Computed values

Formula; Case; Method; Remark; Result
Au(111) with no preadsorbed species; band of the symmetric C-H stretch of CH3 bonded to N (2 modes per cell) at the reacting site after the step SiMe3(NMe2) → SiMe3* + NMe2*, cell area 1.2 nm²; r²SCAN+rVV10; "not checked against measurements; the real surface's full reconstruction is left out; the product may have lower forms"; absolute IR intensity A per cell (E-field perpendicular to the surface) 24 km/mol
the aqueous cleavage of the Ge-O bond of Ge(OH)3-OSiH3 (a cluster model of SiGe's oxide) by F⁻; 2 further explicit waters, etchant at 1 mol/L, associative path; r²SCAN-D4/SMD//B3LYP-D4; this method missed its lab check; "ΔG of the reactant complex vs. separated reactants (25 °C) -7.9 kJ/mol; activation free energy from the separated reactants to the first transition state (Ge–F bond formation) at 25 °C 0.3 kJ/mol; relative Gibbs energy of the intermediate adduct (25 °C, separated reactants taken as zero) -18.4 kJ/mol; Gibbs energy of the Ge–O cleavage transition state (TS2) at 25 °C measured from the reactants at infinite separation 29.0 kJ/mol; relative free energy of the product complex (PC) at 25 °C, with the sum of the isolated reactants set to zero -7.3 kJ/mol"
AlI3_ads + CuI_ads → AlI4_ads + Cu_ads on mixed Al/Cu-terminated θ-CuAl2(101); -; harmonic transition-state theory on rev-vdW-DF2; "this method missed its lab check on barriers; further bonds break past the saddle"; "common logarithm of the rate constant of the forward reaction in s⁻¹ per site, at 200 °C and unit coverages 4.0; common logarithm of the rate constant of the forward reaction in s⁻¹ per site, at 300 °C and unit coverages 5.6; common logarithm of the rate constant of the forward reaction in s⁻¹ per site, at 400 °C and unit coverages 6.7; log10 of the reverse rate coefficient in s⁻¹ per surface site at 300 °C, for unit coverages of the reacting species 13.1"
α-cristobalite SiO2(101) with single silanols (one OH per surface Si) at 4.9 per nm²; "reaction O-Hf(NEtMe)3* + AcOH → O-Hf(NEtMe)2(OAc)* + HNEtMe (co-reactant's ligand exchange; following O-H* + Hf(NEtMe)4 → O-Hf(NEtMe)3* + HNEtMe; the grafted Hf is bonded to one O and one OH of the surface), 1.63 nm² surface cell"; rev-vdW-DF2//r²SCAN+rVV10; not checked against measurements; "adsorption energy prior to reaction, negative for binding -0.94 eV; E_rxn at the most stable site found (separated products vs. separated reactants) -1.16 eV"
amorphous In-Zn mixed oxide with a molar In-to-Zn ratio of 2:1; "O atom (bonded to 2 In and 1 Zn; 3.74 Å from the defect) at an O vacancy (charge +2; the missing O was bonded to 1 In and 3 Zn; nearest metals Zn at 1.8 Å, Zn at 2.0 Å, In at 2.7 Å, Zn at 2.7 Å and In at 3.3 Å)"; r²SCAN; "not checked against measurements; a learned potential made the glass; without the cell's charged background, about 0.2 eV higher per unit of positive charge; with the core hole its sign may differ"; "O 1s BE shift (initial state only) vs. mean O BE of the defect-free film 0.12 eV; defect-induced initial-state shift in the O 1s binding energy of the same atom 0.28 eV"
O_i defect in amorphous In-Ga-Zn oxide, cation ratio In:Ga:Zn = 2:1:2; site that relaxes to a peroxide ion in charge state 0, with one O bonded to Ga at 2.12 Å and In at 2.23 Å and the second O to Ga at 1.94 Å and Zn at 1.97 Å; HSE06; "a learned potential made the glass; not checked against measurements, and a related check on crystals missed; one site in one model"; trap level Et − Ev (0/2−) 1.41 eV
SiH3CH3 on Mo3Si(110) with Si termination and an Cl precoverage of 8.9 per nm²; surface cell area 1.35 nm²; rev-vdW-DF2; -; "net atoms-in-molecules (AIM) charge of the adsorbate 0.01 e; Δφ on adsorption 0.01 eV; highest harmonic vibrational frequency of the adsorbate 3028 cm⁻¹"
zinc blende AlP; substitutional Cu on the Al site (Cu_{Al}); r²SCAN with HSE06 band edges + a polaron self-interaction correction; "such peaks were too low in GaN; this method missed its lab check on levels"; photoluminescence peak energy for radiative recombination of a conduction-band electron with the defect in charge state -1 0.48 eV
aqueous In-N scission with HF as the etching species (InCl2(H2O)-NHIn(OH)2(H2O) cluster for InN); with 3 extra explicit water molecules and 1 M etchant, route where the new group first attaches to the metal; ωB97M-V/SMD//B3LYP-D4; "this method missed its lab check; includes the metal's uptake of water; the metal may hold too few waters; forms with a further bridge, which can be much lower, were left out"; "ΔG of the reactant complex vs. separated reactants (25 °C) -51.1 kJ/mol; activation free energy from the separated reactants to the first transition state (In–F bond formation) at 25 °C -24.0 kJ/mol; Gibbs free energy change from the separated reactants to the bond-intact intermediate bearing a new non-water ligand on the metal center at 25 °C -55.3 kJ/mol; Gibbs free energy of TS2 (In–N bond cleavage with H transfer) relative to the separated reactants at 25 °C 1.6 kJ/mol; relative free energy of the product complex (PC) at 25 °C, with the sum of the isolated reactants set to zero -72.0 kJ/mol"
C_Si defect near the polar-face SiO2/4H-SiC interface; SiO2/4H-SiC interface #1 (Si-face, (0001)), 4.9 Å on the amorphous SiO2 side, bonded to 4 O; HISS; "one site in one model; shallow levels aren't counted"; stable charge state q for all Fermi levels in the 4H-SiC gap 0.00 e
(110)-oriented silicon with hydrogen surface termination outside the reaction site; "band of the symmetric Si-Cl stretch of Cl bonded to Si (mixed with the Si-Si stretch of Si bonded to three Cl and Si; the higher in wavenumber of 2 such; one mode per cell) at the reacting site after the step SiCl4(g) → SiCl3* + Cl* (at two bonded surface atoms (bare Si and bare Si)), cell area 1.3 nm²"; PBEsol; the product may have lower forms; wave number (harmonic) 520 cm⁻¹
amorphous In-Ga-Zn oxide (In:Ga:Zn = 2:1:3); "O atom (of a hydroxyl; neighbours Zn at 2.06 Å (which has 4 O), Zn at 2.07 Å (4 O), In at 2.27 Å (5 O); H at 0.967 Å; 0.97 Å from the defect) at an O vacancy holding two H (charge +2; as one H on metal and a hydroxyl; the missing O was bonded to 3 In and 1 Zn; nearest metals In at 2.1 Å, In at 2.1 Å, Zn at 2.5 Å, In at 2.6 Å and Zn at 3.2 Å)"; r²SCAN ΔSCF; "a learned potential made the glass; without the cell's charged background, about 0.2 eV higher per unit of positive charge"; O 1s core-level shift (CLS) from the mean O binding energy in the pristine film 1.87 eV